{"compound": "InGaZnO4 (amorphous, low density, 5.53 g/cm³)", "system": "O atom (neighbours Zn at 1.88 Å (which has 4 O), In at 2.07 Å (4 O), In at 2.18 Å (5 O); 3.01 Å from the defect) at an O vacancy with one H 2.6 Å away (charge 0; as H on metal; the missing O was bonded to 4 In; the metals nearest to the vacant site are In at 2.1 Å, In at 2.2 Å, In at 2.6 Å, In at 2.7 Å and Ga at 3.6 Å)", "method": "DFT-r2SCAN", "remark": "not checked against measurements; a learned potential made the glass; this form is never the stable one in HSE06", "isotropic ¹⁷O hyperfine coupling [MHz]": -27.4, "principal ¹⁷O hyperfine value (smallest in size) [MHz]": -16.3, "principal ¹⁷O hyperfine value (middle in size) [MHz]": -16.7, "principal ¹⁷O hyperfine value (largest in size) [MHz]": -49.1}